Crystal  Functional  G_Hill [GPa]  Young's modulus E in the Hill approximation [GPa]  Second-order elastic constant C11 [GPa]  Second-order elastic constant C12 [GPa]  Second-order elastic constant C44 [GPa]  Poisson's ratio νH in the Hill approximation
zinc blende BeSe  PET-OMAD-S (machine-learned potential)  51.27  125.5  124.0  51.68  64.76  0.224